DFT results

Calculations on an O atom (neighbours Zn at 1.99 Å (which has 4 O), In at 2.01 Å (5 O), In at 2.18 Å (6 O); 3.32 Å from the defect) at an O vacancy (charge 0; the missing O was bonded to 1 In and 3 Zn; nearest metals Zn at 1.6 Å, In at 1.7 Å, Zn at 1.8 Å, Zn at 2.8 Å and Zn at 3.3 Å) in amorphous InGaZnO4 (a-InGaZnO4) with LAK with a full core hole on r²SCAN geometries (remark: such values missed their lab check; a learned potential made the glass; includes a lasting rearrangement of the glass) yield a shift of the onset of the O K-edge absorption (relative to the same atom without the defect) of -0.89 eV and a shift of the centroid of the O K-edge absorption (relative to the same atom without the defect) of 0.17 eV.
Calculations on a surface Hf atom (bonded to 6 O, and to N of the adsorbate; 0.8 Å below the adsorbate-free surface's top heavy atom; one of 2 alike) beside intact adsorbed Hf(NMe2)4 on clean (-111)-oriented monoclinic HfO2 surface (surface coverage 0.76 nm⁻²) with PBEsol ΔSCF on r²SCAN+rVV10 geometries (remark: its lab check passed, but had no case like this; less sure for a transition metal in a compound) yield a core-level Hf 4f7/2 binding-energy shift (relative to the substrate's own line) of -0.23 eV.
With r²SCAN ΔSCF on r²SCAN+rVV10 geometries, we obtain for a C atom (in C5H5Ru; bonded to H, 2 C and Ru; one of 5 alike) of the adsorbed product of the step RuCp2 → Ru(C5H5)* + C5H5* on bare Cu(111) slab (surface coverage 1.14 nm⁻²) (remark: not checked against measurements; the product may have lower forms) a core-level C 1s binding-energy shift (relative to C bonded to H, 2 C and Ru in gaseous RuCp2, after adding the adsorbate-free surface's work function) of -0.66 eV, an initial-state part of the C 1s shift (relative to C bonded to H, 2 C and Ru in gaseous RuCp2, after adding the adsorbate-free surface's work function) of 1.55 eV and a final-state (screening) part of the C 1s shift (relative to C bonded to H, 2 C and Ru in gaseous RuCp2, after adding the adsorbate-free surface's work function) of -2.21 eV.
With CCSD(T)//ωB97X-D3(BJ), we obtain for dissociative ionization of gaseous GeBr by electron impact to form Ge⁺ + Br + 2 e⁻ (remark: not checked against measurements) a thermochemical threshold energy at 0 K of 11.21 eV.
With CCSD(T)//ωB97X-D3(BJ), we obtain for the gas-phase dissociative ionization e⁻ + Zn(NHtBu) → Zn + NHtBu⁺ (rearranged) + 2 e⁻ (remark: not checked against measurements) a thermochemical threshold energy at 0 K of 5.97 eV.
Calculations on an adsorbed fluorine atom on freestanding single-layer arsenene (β phase) with HSE06 (remark: not checked against measurements) yield a formation energy when neutral (from F2 gas) of -1.60 eV.
Calculations on gas-phase ligand exchange between Ni(TMEDA)Cl2 and SiH2Cl2 to give NiH(TMEDA)Cl and SiHCl3 (tmeda: tetramethylethylenediamine) with transition-state theory with Eckart tunneling on ωB97M-V//ωB97X-D3(BJ) (remark: not checked against measurements) yield a log10 of the reaction probability per collision (100 °C, high-pressure limit) of -12.1, a log10 of the reaction probability per collision (200 °C, high-pressure limit) of -10.9, a log10 of the reaction probability per collision (300 °C, high-pressure limit) of -10.2 and a log10 of the reaction probability per collision (400 °C, high-pressure limit) of -9.7.
Calculations on the Mo adatom on the bcc Mo(310) surface (unreconstructed surface) with RPBE (remark: the same calculation in r2SCAN missed its lab check) yield a migration barrier (along [001]) of 1.55 eV, an activation energy of diffusion, formation plus migration (along [001]) of 1.85 eV, a migration barrier (across [001]) of 2.21 eV and an activation energy of diffusion, formation plus migration (across [001]) of 2.51 eV.
Calculations on an F atom (in F3W; bonded to W) of the adsorbed product of the step WF4* → WF3* + F* (earlier: WF6 dissociates at its bond to F, then the fragment gives F to the face) on bare Ru(0001) slab (surface coverage 0.99 nm⁻²) with PBEsol ΔSCF on r²SCAN+rVV10 geometries (remark: its lab check passed, but had no case like this; the product may have lower forms) yield a core-level F 1s binding energy (from the Fermi level, calibrated to one measured line) of 683.65 eV.
Calculations on the gas-phase oxidative addition Rh(EtCp)(CO) + Si2H6 → Rh(EtCp)(SiH3)2(CO) with PW6B95-D3(BJ)//ωB97X-D3(BJ) (remark: the same calculation in ωB97M-V missed its lab check on transition metals' reaction enthalpies) yield a reaction enthalpy at 298 K of -252.7 kJ/mol.
With HSE06 on r²SCAN geometries, we obtain for an In atom (neighbours O at 2.15, 2.18, 2.24, 2.24, 2.24 and 2.27 Å; nearest metal Ga at 3.16 Å; 5.03 Å from the defect) at an O vacancy holding one H (charge 0; as H on metal; the missing O was bonded to 1 In, 2 Ga and 1 Zn; nearest metals In at 1.8 Å, Ga at 2.0 Å, Zn at 2.2 Å, Ga at 2.5 Å and Ga at 3.5 Å) in amorphous 3:2:1 indium-gallium-zinc oxide (remark: a learned potential made the glass; it may ionize in a larger cell; this form is never the stable one in HSE06) a net s spin on the atom (in its PAW sphere) of 0.003 electrons, a net p spin on the atom (in its PAW sphere) of 0.002 electrons and a net d spin on the atom (in its PAW sphere) of 0.001 electrons.
Calculations on the gas-phase ion-pair formation e⁻ + Y(SH) → Y⁺ + SH⁻ + e⁻ with ωB97M-V//ωB97X-D3(BJ) (remark: not checked against measurements; a ground state's spin is unsure; spin-contaminated) yield a thermochemical threshold energy at 0 K of 7.75 eV.
With PBE0-D3(BJ) on r²SCAN+rVV10 geometries, we obtain for the reaction Hf-O + H2O → Hf-OH + H-O of one molecule with one Hf-O bond in amorphous HfSiO4 (at one 2.01 Å bond picked for a low transition state, with the attacked Hf bonded to 6 O, and the leaving O to 1 Si and 1 Hf at an angle of 103° to the bond) (remark: not checked against measurements; a learned potential made the glass; other bonds change too; the search is unsure in glasses with a metal) an energy of the molecule beside the bond before it reacts (relative to the free gas and the empty glass) of -0.67 eV.
With PBEsol ΔSCF on HSE06 geometries, we obtain for a Si atom (bonded to 4 Si at 2.38 to 2.54 Å; 1.4 Å from the defect's centre; 0.3 Å into the Si0.75Ge0.25 from the interface) at an O vacancy (charge 0; 0.9 Å into the amorphous SiO2 from the interface) in a stack of SiO2 on (110)-oriented Si0.75Ge0.25 strained to match the silicon lattice (remark: atoms' shifts narrowly missed their lab check; one small model of the interface; the frozen core made Si's shifts 12% too large in test molecules) a core-level Si 2p binding-energy shift (relative to the same atom without the defect) of -0.54 eV, an initial-state part of the Si 2p shift (relative to the same atom without the defect) of -0.24 eV and a final-state (screening) part of the Si 2p shift (relative to the same atom without the defect) of -0.30 eV.
Calculations on a gallium–vacancy defect pair (Ga(Al)–V(Al)) in α-alumina (charge -3, atom: O with 3 Al at 1.76 to 1.85 Å, 2.1 Å from the defect) with r2SCAN yield a Bader charge of O (ground state) of -1.65 e and a change in the Bader charge of O (from the perfect crystal) of 0.03 e.
Calculations on adsorbed CH3Cl on N/Ti-terminated TiN(100) with detailed balance with unit sticking on optB88-vdW//rev-vdW-DF2 (remark: the same calculation in rev-vdW-DF2 missed its lab check on binding energies) yield a log10 of the desorption rate constant in s⁻¹ (200 °C) of 10.0, a log10 of the desorption rate constant in s⁻¹ (300 °C) of 10.8 and a log10 of the desorption rate constant in s⁻¹ (400 °C) of 11.3.
With rev-vdW-DF2, we obtain for CH3CH2OH* → CH2CH2OH* + H* on Rh(111) already carrying 6.0 × 10¹⁴ Cl adatoms/cm² (1.01 nm² surface supercell) (remark: this method missed its lab check on clean surfaces' barriers) an activation barrier from the adsorbed reactant of 0.84 eV, a reverse activation barrier from the separately adsorbed products of 0.50 eV and an energy of the transition state less that on the clean surface, both relative to the gas of 0.12 eV.
With B3LYP-D4/C-PCM, we obtain for the third intermediate in the aqueous cleavage of the Si-O bond of Si(NH2)3-OSiH3 (a cluster model of silicon oxynitride) by acid hydrolysis with H3O⁺ (3 further explicit waters, etchant at 1 mol/L, associative path; at this point: adduct) a Si-O distance (bond to the leaving group) of 1.724 Å.
With r²SCAN+rVV10 on rescaled r²SCAN geometries, we obtain for one H atom captured by the N monovacancy in trigonal diniobium nitride (P-31m) (energetically preferred site on the N sublattice) (remark: not checked against measurements) a log10 of the vacancies per host atom needed to trap half of the H (100 °C) of -8.8, a log10 of the vacancies per host atom needed to trap half of the H (400 °C) of -5.1 and a log10 of the vacancies per host atom needed to trap half of the H (800 °C) of -3.4.
Calculations on gaseous CCl2Br2 (name: dibromodichloromethane) with CCSD(T)//ωB97X-D3(BJ) (remark: not checked against measurements; the ion is at best metastable) yield an adiabatic ionization energy (the cation is rearranged) of 10.27 eV.
Calculations on Al on Si's site in Si2CN4 (Aea2) with r²SCAN with HSE06 band edges + a polaron self-interaction correction (remark: this method missed its lab check on levels) yield a zero phonon line (electron capture at charge 0) of 4.42 eV, a relaxation energy (electron capture at charge 0) of 0.68 eV, a mean phonon energy (electron capture at charge 0) of 92 meV, a lower bound on the Huang Rhys factor (electron capture at charge 0) of 7.4, a classical barrier to nonradiative capture (electron capture at charge 0) of 5.13 eV and an emission width at 300 K (electron capture at charge 0) of 0.61 eV.
Calculations on an extra Cu atom in amorphous sp²-bonded BN (charge -1, Fermi level at mid-gap, mean over cells' lowest sites) with DD-PBE0 on r²SCAN geometries (remark: not checked against measurements; the glass is a bond-switching model; the glass settled further in some cells) yield a solution energy (against a free Cu atom) of -1.45 eV.
Calculations on the reaction Ti(CH3CH(CH3)O)4(g) + Al(C2H5)3(g) → TiAl(s) + 2 CH3CH2CH3(g) + 2 CH3CHCH2(g) + C2H4(g) + 4 CO(g) + 11/2 H2(g) with ωB97M(2) with measured sublimation enthalpies and rev-vdW-DF2's formation energy of the solid (remark: the same calculation in ωB97M-V missed its lab check) yield a reaction enthalpy at 298 K of 9.69 eV.
Calculations on a Ga atom (bonded to 4 O; 2.57 Å from the defect) at interstitial H (charge +1; as a hydroxyl; nearest metals In at 2.5 Å, Ga at 2.6 Å, In at 2.7 Å, In at 2.7 Å and In at 2.8 Å) in amorphous 3:1:1 indium-gallium-zinc oxide with LAK on r²SCAN geometries (remark: such values missed their lab check; a learned potential made the glass) yield a quadrupole coupling C_Q of ⁷¹Ga of -12.2 MHz.